ScCrCAs (P63mc); r²SCAN; maximum local moment m_max 2.01 μB; saturation magnetic polarisation Js 0.00 T; Fermi-level spin polarization magnitude 0.00 %; energetic preference for ferromagnetism over the lowest-lying alternative ordering -40 meV per magnetic atom
VWSn2 (I4mm); r²SCAN; volume per atom 19.8 Å3/atom
PtWSe3 (P21/c); r2SCAN+rVV10; net spin moment 0.00 Bohr magnetons per atom
Rb4Ho4TcGe (P21/m); r²SCAN; mass density 3.98 g/cm³; E_hull (compound itself excluded from the hull) 82 meV/atom; density of states at the Fermi level 0.65 per eV per atom
Ti2MoMn (Fm-3m); r²SCAN; enthalpy of formation -0.12 eV/atom
Ti2MnIn (P4/mmm); r²SCAN; volume per atom 16.0 Å3/atom
LiF (lithium fluoride) (P63/mmc); diffusion Monte Carlo on cohesion (with LDA's fixed nodes); E_coh (DMC) 4.44 eV/atom [lab value: LiF (Fm-3m): cohesive energy = 854.33 kJ/mol, or 4.4273 eV per atom (298 K)]
BeMnO2 (P41212); r2SCAN+U; volume per atom 9.8 Å3/atom
CoMnFeCrN4 (P4/nmm); the learned potential PET-OMATPES, at its own relaxed structure and not DFT's; mean atomic volume of the MLFF-optimized structure 11.69 Å3/atom; ML-potential energy of formation for structures optimised with the same potential -0.352 eV/atom; machine-learned force field energy above the hull of competing phases at MLFF-optimised geometries 68 meV/atom
Al4SiC2 (P21/c); r²SCAN; net spin moment 0.00 Bohr magnetons per atom
Sc46Ta15Ag47 (Fm-3m); r²SCAN; net spin moment 0.00 Bohr magnetons per atom
Li3O (P-3m1); r²SCAN; volume per atom 11.4 Å3/atom